* fluorinated m-HfO2(-111) holding 18.3 F/nm², after 4.6/nm² exchanges of O for 2 F, one impact of a neutral 50 eV Ar atom, incident along the normal, on a line that passes 0.85 Å from F 2.1 Å below the top and 1.61 Å from Hf 2.9 Å below the top, slab at 0 K, depths below the host's highest atom, negative above it: r²SCAN molecular dynamics (remark: one trajectory, not a mean) slab KE at t = 25.7 fs 5.29 eV, slab KE at t = 26.7 fs 7.69 eV, slab KE at t = 48.5 fs 17.83 eV, slab KE at t = 89 fs 19.33 eV, slab KE at t = 202.4 fs 18.69 eV, slab KE at t = 274.3 fs 15.32 eV
* initially bare Si(100), with buckled dimers (p(2×2)), after adding 10.2 Cl per nm², one impact of a neutral 25 eV Kr atom, incident along the normal, on a line that passes 1.55 Å from Cl 0.7 Å below the top and 1.81 Å from Cl 1.9 Å below the top, slab at 0 K, depths below the host's highest atom, negative above it: r²SCAN molecular dynamics (remark: one trajectory, not a mean) slab KE at t = 47.2 fs 5.38 eV, slab KE at t = 58.9 fs 7.57 eV, slab KE at t = 126.6 fs 6.04 eV, slab KE at t = 258.6 fs 7.67 eV, slab KE at t = 393.6 fs 6.10 eV, slab KE at t = 516.6 fs 6.36 eV
* α-quartz SiO2(0001) hydroxylated with 9.7 geminal silanols per nm², one impact of a neutral 50 eV Ar atom, incident along the normal, aimed at a point 0.1 Å from the highest Si atom, on a line that passes 1.36 Å from O at the top and 1.42 Å from O 0.2 Å below the top, slab at 0 K, depths below the host's highest atom, negative above it: r²SCAN molecular dynamics (remark: the total energy wasn't well conserved; one trajectory, not a mean) slab KE at t = 0.8 fs 0.00 eV, slab KE at t = 5 fs 0.00 eV, slab KE at t = 9.2 fs 0.03 eV, slab KE at t = 13.5 fs 0.76 eV, slab KE at t = 19 fs 9.44 eV, slab KE at t = 21.1 fs 17.65 eV
* β-phase Si3N4(0001) with F at 6.0 per nm² and NH at 6.0 per nm², one impact of a neutral 50 eV Ar atom, incident along the normal, aimed at a point 0.1 Å from the highest Si atom, on a line that passes 0.93 Å from F 1.1 Å above the top and 0.10 Å from Si 0.1 Å below the top, slab at 0 K, depths below the host's highest atom, negative above it: r²SCAN molecular dynamics (remark: one trajectory, not a mean) slab KE at t = 26.1 fs 20.52 eV, slab KE at t = 39.7 fs 23.22 eV, slab KE at t = 58.6 fs 17.77 eV, slab KE at t = 76.5 fs 15.61 eV, slab KE at t = 93.5 fs 14.99 eV, slab KE at t = 110.2 fs 16.86 eV
* clean GaN(10-10), one impact of a neutral 15 eV Ar atom, incident along the normal, aimed at a point 0.1 Å from the middle of the widest gap between the top atoms, on a line that passes 1.64 Å from N at the top and 1.73 Å from Ga 0.3 Å below the top, slab at 0 K, depths below the host's highest atom, negative above it: r²SCAN molecular dynamics (remark: one trajectory, not a mean) slab KE at t = 64.4 fs 5.04 eV, slab KE at t = 84 fs 2.75 eV, slab KE at t = 98.1 fs 3.07 eV, slab KE at t = 112.1 fs 4.01 eV, slab KE at t = 126.1 fs 4.96 eV, slab KE at t = 168.2 fs 5.72 eV
* self-standing graphene sheet, one impact of a neutral 50 eV Ar atom, incident at 75° from the normal, on a line that passes 1.77 Å from C at the top and 1.39 Å from C at the top, slab at 0 K, depths below the host's highest atom, negative above it: r²SCAN molecular dynamics (remark: one trajectory, not a mean) slab KE at t = 154 fs 2.23 eV
* initially bare TiN(100), after adding 8.4 Cl per nm², one impact of a neutral 25 eV Ar atom, incident along the normal, on a line that passes 1.36 Å from Cl 2.2 Å above the top and 1.01 Å from N 0.3 Å below the top, slab at 0 K, depths below the host's highest atom, negative above it: r²SCAN molecular dynamics (remark: one trajectory, not a mean) slab KE at t = 192.8 fs 9.09 eV, slab KE at t = 234.9 fs 7.89 eV
* clean (100) surface of germanium with buckled dimers in a p(2×2) arrangement, one impact of a neutral 15 eV Ar atom, incident along the normal, on a line that passes 1.00 Å from Ge 1.6 Å below the top and 1.57 Å from Ge 3.0 Å below the top, slab at 0 K, depths below the host's highest atom, negative above it: r²SCAN molecular dynamics (remark: one trajectory, not a mean) slab KE at t = 252.5 fs 3.41 eV, slab KE at t = 546.5 fs 3.04 eV
* clean (110) surface of tungsten, one impact of a neutral 25 eV Kr atom, incident along the normal, aimed at a point 0.1 Å from the highest W atom, on a line that passes 0.10 Å from W at the top and 1.48 Å from W 2.1 Å below the top, slab at 0 K, depths below the host's highest atom, negative above it: r²SCAN molecular dynamics (remark: one trajectory, not a mean) slab KE at t = 61.9 fs 12.97 eV, slab KE at t = 79.8 fs 9.45 eV, slab KE at t = 97.1 fs 9.05 eV, slab KE at t = 114.2 fs 6.05 eV, slab KE at t = 157.8 fs 5.17 eV, slab KE at t = 367.8 fs 6.51 eV